Simulation summary

alpha-cristobalite SiO2 (101) surface carrying 4.9 × 10¹⁴ single silanols/cm², band of the rock of CH3 bonded to Si (the higher in wavenumber of 2 such; 4 modes per cell) at the reacting site after the step O-H* + SiMe3(NC4H8) → O-SiMe2(NC4H8)* + CH4, A_cell = 1.6 nm² | r2SCAN+rVV10 (remark: the product may have lower forms) | band composition (share of the assigned motion) 43 %